{"formula": "Mo₂S₂SeTe", "case": "two-dimensional (2D) nanosheet", "xc": "LDA", "remark": "doubtful", "ionisation energy [eV]": 5.18}
{"formula": "HfP₂Sr(112̄0) surface", "sg": "No. 160", "case": "5.7-Å-thick slab", "xc": "r²SCAN", "ionisation energy [eV]": 3.63}